Computed values

bare GaN(10-10), S atom (in F3S; bonded to 3 F, and to N of the surface) of reacted SF6 (split into F3S (on N), F (on N) and 2 × F (on Ga)), coverage 1.01 per nm²
functional: r2SCAN ΔSCF on r2SCAN+rVV10 geometries
remark: not checked against measurements; other products may be lower
S 2p3/2 BE shift, initial-state part (reference: S bonded to 6 F in gas-phase SF$_6$): -4.20 eV

InP, In vacancy defect next to S on the P site, charge 0, spin 1, about Cs symmetry, nucleus: P with 3 In at 2.52 to 2.53 Å, 3.99 Å from the atom with the most spin
functional: hybrid DFT (HSE06)
remark: the ground state is unsure; the isotropic part lacks core polarization
smallest-magnitude principal value of the ³¹P hyperfine tensor: 102 MHz
³¹P principal hyperfine coupling constant (intermediate in magnitude): 103 MHz
³¹P HFC A$_{zz}$ (principal value of largest magnitude): 128 MHz

InAlP2 in P-4m2, Ga on Al's site, with the pure elements as reservoirs
functional: rev-vdW-DF2 with HSE06 band edges
remark: not checked against measurements
defect formation enthalpy with the Fermi energy at midgap: 0.54 eV
defect charge state q (E$_F$ at midgap): 0.00 e

amorphous In-Ga-Zn oxide (In:Ga:Zn = 2:3:1), Ga atom (bonded to 4 O; 2.86 Å from the defect) at interstitial H (charge -1; as a hydroxyl; nearest metals Ga at 2.3 Å, Zn at 2.5 Å, Zn at 2.8 Å, Ga at 2.9 Å and In at 2.9 Å)
functional: DFT (r2SCAN)
remark: such values missed their lab check; a learned potential made the glass; it may ionize in a larger cell; metals trap two of the electrons, and in HSE06 such forms are almost never as stable as charge +1
nuclear quadrupole coupling constant C_Q of ⁷¹Ga: -13.8 MHz
quadrupole asymmetry parameter η: 0.67

a single Al adatom on W(100)
functional: transition-state theory on r2SCAN+rVV10
remark: this method missed its lab check on barriers; the slab's magnetism may be an artefact
hopping rate per path in the second easiest direction at 25 °C: 2.3e-17 s⁻¹
hopping rate per path in the second easiest direction at 100 °C: 2e-11 s⁻¹
hopping rate per path in the second easiest direction at 250 °C: 0.00012 s⁻¹
hopping rate per path in the second easiest direction at 400 °C: 0.66 s⁻¹

Ta$_2$N in P$\bar{3}$m1, no. 164, freestanding 0.47-nm-thick (01$\bar{1}$1)-oriented thin film, slab of 6 atomic planes cleaved to leave Ta 0.18 Å above the underlying N plane on each face, conduction along [11$\bar{2}$$\bar{3}$] at 300 K
functional: PBEsol on rescaled r2SCAN geometries
remark: not checked against measurements; very sensitive to the Fermi level
ballistic conductance per unit width at E − E$_F$ = -0.2 eV: 2.39 G₀/nm
ballistic conductance per unit width at E − E$_F$ = -0.1 eV: 2.97 G₀/nm
ballistic conductance per unit width at E − E$_F$ = +0.1 eV: 6.26 G₀/nm
ballistic conductance per unit width at E − E$_F$ = +0.2 eV: 6.88 G₀/nm

sinoite (Si$_2$N$_2$O), N-on-O antisite next to B on the Si site, charge 0, spin 1, about C1 symmetry, nucleus: N with 1 B at 1.59 Å and 1 Si at 1.80 Å, part of the defect and with the most spin
functional: r2SCAN on HSE06 geometries
¹⁴N NQCC: -3.22 MHz
N↑ − N↓ in the atom's Voronoi cell: 1.528 electrons

bixbyite In$_2$O$_3$, N on the O site next to Ga on the In site, lowest-energy structure taken separately for each charge
functional: hybrid DFT (HSE06)
remark: the supercell may bias an open shell's anisotropy; not checked against measurements
minimum dE_f/dε over defect orientations for biaxial tensile strain in the (001) plane, charge state 0: 31 meV/%
(dE_f/dε_∥)_max over orientations, (001) biaxial strain, tension positive, q = 0: 95 meV/%
lowest slope of formation energy vs. tensile strain among defect orientations, uniaxial stress along [110], charge 0: -6 meV/%
maximum ∂E$_{form}$/∂ε over orientations, uniaxial tension along [110] with lateral relaxation, charge state 0: 34 meV/%

HfO2 in Pca21, Si on Hf's site next to Ta on Hf's site, charge -2, spin 1/2, about C1 symmetry, nucleus: O with 3 Hf at 2.09 to 2.25 Å and 1 Ta at 2.21 Å, 2.21 Å from the atom with the most spin
functional: r2SCAN on HSE06 geometries
remark: the electron may be partly the host's own
¹⁷O NQCC: -1.76 MHz
N↑ − N↓ in the atom's Voronoi cell: 0.036 electrons

TiC in Fm$\bar{3}$m, no. 225, Ar$_\text{i}$ migration, resting configuration: Ar substitutes for C and expels it, in Ar gas at 1 bar, ideal dilute solution without compound formation
functional: r2SCAN + harmonic transition-state theory
remark: not checked against measurements; the lowest interstitial has a host atom off its site, which may take a high barrier to reach; the small cell strains the saddle, raising its energy; a lower path may have been missed
base-10 logarithm of the permeability in atoms per meter per second at 100 °C: -185.3
base-10 logarithm of the permeability in atoms per meter per second at 400 °C: -95.3
base-10 logarithm of the permeability in atoms per meter per second at 800 °C: -53.5

OH-terminated α-cristobalite SiO$_2$(101) with 4.9 single Si-OH groups per nm², band of the O-H stretch of weakly hydrogen-bonded OH bonded to Si (the higher in wavenumber of 2 such; one mode per cell) at the reacting site before the step O-HfBr3* + NH3 → O-HfBr2(NH2)* + HBr (earlier: HfBr4 binds at O-H and loses Br as HBr), simulation cell of 1.6 nm²
functional: DFT-PBEsol
remark: such values missed their lab check in r2SCAN+rVV10
harmonic wavenumber: 3618 cm⁻¹

monoclinic ZrO$_2$ in P2$_1$/c, no. 14, O vacancy defect next to Ta on the Zr site, lowest-energy structure taken separately for each charge
functional: hybrid DFT (HSE06)
remark: not checked against measurements
formation energy change ΔE$_{form}$ at the VBM for defect charge +1 and a -1.5% hydrostatic change in cell volume: -98 meV
formation energy change ΔE$_{form}$ at the VBM for defect charge +1 and a +1.5% hydrostatic change in cell volume: 71 meV
ΔE$_{form}$ (-2% biaxial strain, (001) plane, q = +1, E$_F$ at VBM): -281 meV
ΔE$_{form}$ (+2% biaxial strain, (001) plane, q = +1, E$_F$ at VBM): 122 meV
formation energy relative to the unstrained crystal at -1% strain under [100] uniaxial stress, charge +1, Fermi energy at the valence band edge: -50 meV
formation energy relative to the unstrained crystal at +1% strain under [100] uniaxial stress, charge +1, Fermi energy at the valence band edge: 45 meV